* rhombohedral NiCoFe$_2$ [R3m]: DFT (PBEsol) mean atomic volume 10.8 Å³ per atom